Crystal	Space group	System	Theory	Remark	Result
GaIn4As4Sb	#160	-	HSEsol	-	cell volume per atom 27.8 Å^3/atom
GaAlAuAgSe4	#82	-	PET-OMAD-S (machine-learned potential)	-	highest zone-center phonon frequency of the computed cell 334.7 1/cm
KBiTeSe	R3m	-	r2SCAN	-	mean electronic dielectric constant ε_∞ 9.258; mean long-wavelength refractive index 3.043
Rb2ZrClI4Br	I4mm	-	B3PW91	-	cell volume per atom 43.4 Å^3/atom
Al2Pt2La	#139	-	r2SCAN	-	intrinsic resistivity at 300 K 22.5 micro-ohm cm
HfAg2Sr2Se5	#12	-	r2SCAN	without LO-TO splitting	highest-frequency Γ mode without LO–TO splitting 207 1/cm
VSrNO2	#46	-	HSE06	-	ΔE_f -2.20 eV atom⁻¹
Hf2ZrPtSe7Te	Pm	-	LDA	doubtful: it includes the strain energy of another functional's geometry	alloy formation enthalpy from the Pm parent compounds Hf2Zr2Se7Te and Hf2Pt2Se7Te 23.91 meV per atom
WTlOBr4	C2/m	+1.6% biaxial strain in the (100) plane	r2SCAN+rVV10	without LO-TO splitting	highest-frequency Γ mode without LO–TO splitting 383 1/cm
SrNaP	#166	-	SOGGA	-	electron effective mass m* 0.18 m0
TbGeBi	#63	-	r2SCAN	-	ΔE_f -0.70 eV atom⁻¹
KHS	P21/m	-	r2SCAN+D3(BJ)	-	lowest zone-center optical phonon frequency (negative if imaginary) 54.95 1/cm; mean electronic dielectric constant ε_∞ 2.755; mean long-wavelength refractive index 1.660